First-principles data

Formula & Space group & Functional & Remark & Energy of formation [eV/atom] & experiment \\
\hline
tetragonal SrLaN & P4/nmm & DFT-r2SCAN & - & -0.88 & - \\
cubic MgTaRuCu & F$\bar{4}$3m & vdW-DF3-opt2 & - & -0.06 & - \\
cubic Fe$_2$MnPd & Fm$\bar{3}$m & MS-PBEl & - & 0.12 & - \\
orthorhombic CaSr$_2$RhO$_5$ & Immm & DFT-r2SCAN & - & -2.33 & - \\
Rh3Au5 & I-4m2 & DFT-HSE06 & doubtful: it includes the strain energy of another functional's geometry & 0.19 & - \\
cubic VO & F$\bar{4}$3m & DFT-PBEsol & not the ground state; doubtful & -1.65 & VO (face-centred cubic, NaCl type, Fm-3m): formation enthalpy -432 kJ/mol (298 K) \\
Sr2Cr3O3S2 & Pbam & DFT-PBEsol & - & -1.64 & - \\
monoclinic W$_2$VSe$_6$ & Cm & r2SCAN+D3(BJ) & - & -0.66 & - \\
triclinic ZnLuAlSeTe$_3$ & P1 & DFT-PBEsol & - & -0.64 & - \\
HfMn2Ag3 & P4/mmm & DFT-PBEsol & - & 0.25 & - \\
tetragonal DyCuNiGe$_2$ & I$\bar{4}$m2 & MACE-MPA-0 (machine-learned potential) & - & -0.60 & - \\
monoclinic Hf$_4$Pt$_2$In$_5$ & P2/m & PET-MAD-S 1.6 (machine-learned potential) & - & -0.57 & - \\
NaLi2AcP2 & P-3m1 & DFT-HSE06 & - & -1.02 & - \\
tetragonal HfMnAg & I4mm & RPA@PBEsol & doubtful: it includes the strain energy of another functional's geometry & 0.06 & - \\
rhombohedral BeCd$_3$S$_2$Se$_2$ & R3m & LAK & doubtful: it includes the strain energy of another functional's geometry & -0.82 & - \\
tetragonal Pb$_2$MoWO$_8$ & I$\bar{4}$ & TPSS & doubtful: it includes the strain energy of another functional's geometry & -1.80 & - \\
rhombohedral Sr$_4$IrAg$_3$ & R$\bar{3}$m & DFT (LDA) & - & -0.15 & - \\
TiSnPtTe6 & R3 & DFT (LDA) & doubtful: it includes the strain energy of another functional's geometry & -0.31 & - \\
Cs5CuO2Te & P4/mmm & SevenNet-0 (machine-learned potential) & - & -1.07 & - \\
cubic IrSn & Pm$\bar{3}$m & RPA@r2SCAN & - & 0.04 & - \\
rhombohedral Au$_2$Ag$_3$ & R$\bar{3}$m & SevenNet-l3i5 (machine-learned potential) & - & -0.04 & - \\
tetragonal AgCu$_3$Ga$_3$ & I4mm & DFT-r2SCAN & - & 0.01 & - \\
C2H9N4O4P & Cc & SevenNet-0+D3(BJ) (machine-learned potential) & - & -0.85 & - \\
trigonal In$_4$Bi & P$\bar{3}$m1 & WC & doubtful: it includes the strain energy of another functional's geometry & 0.02 & - \\